According to scalar-relativistic MP2, a two-atom system of uncharged Cs and Hg in free space (lowest electronic state found, relative to the separate atoms) (remark: not checked against measurements) has an interatomic potential at 0.45 Å of 6477.9 eV, an interatomic potential at 0.5 Å of 4706.8 eV, an interatomic potential at 0.6 Å of 2641.9 eV, an interatomic potential at 0.7 Å of 1536.3 eV, an interatomic potential at 0.8 Å of 940.1 eV and an interatomic potential at 0.9 Å of 592.1 eV.
According to PBEsol on r2SCAN+rVV10 geometries, a wurtzite Al0.75Sc0.25N(0001) capacitor with B-terminated TiB2(0001) electrodes under short-circuit boundary conditions (8 cation planes thick, ordered alloy with zigzag chains of the rarer cation, AlB2-type TiB2 strained to fit the film, abrupt single-domain model) (remark: the same calculation in HSE06 missed its lab check; the electrode is strained by up to 6.8%) has an n-type SBH (polarization away from the interface) of 1.12 eV, an electron barrier height for polarization directed toward the interface of 2.34 eV, a Φp (P pointing away from the interface) of 2.64 eV and a depth of the valence-band maximum below the electrode Fermi level (P toward the interface) of 1.41 eV.
According to DD-PBE0 on r2SCAN geometries, Pb dissolved interstitially in low-k organosilicate glass (SiCOH) with two CH3 groups for every three Si (charge +2, Fermi level at mid-gap, mean over cells' lowest sites) (remark: not checked against measurements; the glass is a bond-switching model) has a dissolution energy with respect to a free Pb atom of -0.26 eV.
At the rev-vdW-DF2//r2SCAN+rVV10 level, (1,3-cyclohexadiene)(p-cymene)ruthenium adsorbed on a full inhibitor layer of acetic acid (bound by AcOH + NH2* → C2H3O2* + NH3; 4.3 per nm²) on non-crystalline Si3N4 with 4.3 surface NH2 and 4.3 surface NH per square nanometer (1.16 nm² cell) (remark: not checked against measurements; one patch of a glass that a learned potential made; the slab has a lower form) shows a molecular ΔE_ads (negative for binding) of -0.85 eV.